Calculated properties

Within RPBE//r2SCAN+rVV10, the reaction B-O-H* + GaMe3 → B-O-GaMe2* + CH4 (next cycle's ligand exchange; following O-H* + BCl3 → O-BCl2* + HCl and then O-BCl2* + H2O → O-BCl(OH)* + HCl and then O-BCl(OH)* + H2O → O-B(OH)2* + HCl; the grafted B is bonded to one O of the surface) on α-cristobalite SiO2(101) with 4.9 single silanols per nm² (1.63 nm² cell) (remark: not checked against measurements) is found to have a binding energy of the reactant to the surface (negative if bound) of 0.14 eV, an energy of reaction ΔEr (reactants and products both separated) of -0.97 eV, a net energy change from isolated reactants to isolated products at the most favorable site examined of -0.96 eV, a ΔE (separated reactants → adsorbed products, before desorption) of -0.77 eV and a gaseous product desorption energy of -0.20 eV.